Calculated properties

MACE-MPA-0 (machine-learned potential) gives a neutral O self-interstitial in SiGe3N4O2 (P1) (30-atom cell, from the pure elements) a formation energy of 0.68 eV.
DFT-PBEsol predicts that a neutral O vacancy (next to 2 Ti) in BaTiO3 (Pm) (30-atom cell, from the pure elements) has a formation energy of 5.39 eV.
SevenNet-0 (machine-learned potential) gives a neutral Mn-on-Zn antisite in MnZn (Pm-3m) (32-atom cell, Mn-rich) a formation energy of 0.59 eV.
r2SCAN+SOC gives a neutral P-on-As antisite (site 2 of 3) in Al5GaNP2As3 (Cm) (36-atom cell, from the pure elements) (remark: doubtful: it includes the strain energy of another functional's geometry) a formation energy of -0.27 eV.